RPBE at r2SCAN's lattice predicts that the (Si_Hf + Al_Hf) complex in monoclinic HfO2 in No. 14 (q = -1, point group C1) has an interatomic distance d_Si–O from the defect Si, averaged over 4 adjacent O atoms of 1.675 angstrom.